DFT results

crystal & space group & case & theory & result \\
\hline
rhombohedral scandium indium nitride ScInN2 & R-3m & -2.4% biaxial strain parallel to (0001) & PBEsol & energy relative to the unstrained cell 19.89 meV/atom; mean in-plane stress, positive in tension -11.62 GPa \\
monoclinic HfN4Si2 & Pm & -2% [010] uniaxial strain & LDA & energy relative to the unstrained cell 5.379 meV/atom; uniaxial stress, positive in tension -7.237 GPa \\